DFT results

compound & space group & functional & formation energy from the elements [eV/atom] \\
\hline
Bi11In20OsSe48 & P1 & r2SCAN+rVV10 & -0.47 \\
monoclinic Ga₂Na₂S₃ & #12 & r2SCAN+rVV10 & -1.10 \\
HgAl4P4Se & R3m & r2SCAN+rVV10 & -0.62 \\
hexagonal GaV₄C₃ & #194 & LDA & -0.62 \\
orthorhombic Ir₅LaSi₂ & #71 & r2SCAN & -0.73 \\
Na2GeOS2 & Cmc21 & r2SCAN & -1.33 \\
thortveitite-type Sc₂Ge₂O₇ & - & r2SCAN & -2.76 \\
antiperovskite TlTi₃C & - & r2SCAN & -0.53 \\